At the PET-OMat-S (machine-learned potential) level, orthorhombic GeBi2S2Te2 (space group Imm2, no. 44) shows a lowest ω_opt(Γ) (< 0 if imaginary) of -100.7 cm-1.
According to PBE+U, rhombohedral Ba5V4AgO15 (space group R-3m, no. 166) has a unit-cell edge length a of 5.723 Å and a cell length c of 36.05 Å.
According to PBEsol, orthorhombic ordered Cs0.5K0.5Cl (space group Cmcm, no. 63) (remark: without LO-TO splitting) has a maximum zone-center phonon frequency (no LO-TO splitting) of 191 cm-1.
According to PBE, hexagonal LaFeNi4 (space group P-6m2, no. 187) (+2.25% (0001) biaxial strain) has a total magnetic moment per atom of 0.66 Bohr magnetons per atom.